DFT results

Q: What does DFT-PBEsol give for a neutral nitrogen interstitial in Hf1 N8 Si5 (space group I-4, tetragonal) (28 atoms per supercell)?
A: The net spin moment of the cell is 1 μB and the largest spin moment on one atom is 0.254 μB.

Task: estimate the DFT (LDA) result for a mercury dopant on a boron site in zinc-blende boron phosphide (space group F-43m, cubic) (1 in every 27 substituted) (remark: doubtful).
Answer: net spin moment of the cell 0.398 μB and largest spin moment on one atom 0.049 μB

Q: What does DFT-PBEsol give for a carbon dopant on a nitrogen site (next to 3 In and 3 Y) in ordered YSc0.5In0.5N2 (space group R3m, rhombohedral) (doped with 6.25% carbon) (remark: doubtful)?
A: The net spin moment of the cell is 0.151 μB and the largest spin moment on one atom is 0.032 μB.

Q: What does optB88-vdW give for a neutral missing oxygen atom (site 5 of 6) in Ba2 O9 Sr1 Ti3 (space group Pmm2, orthorhombic) (30 atoms per supercell) (remark: doubtful: the moment doesn't fit the electron count, so bands are partly filled on this k-mesh)?
A: The net spin moment of the cell is 1.383 μB and the largest spin moment on one atom is 0.375 μB.